SrVSbO₆ (Cm, no. 8) by MS2 (remark: doubtful: the cell and its end members may not have kept one structure) => mixing enthalpy with respect to C2/m SrV₂O₆ and C2/m SrSb₂O₆ 23.81 meV per atom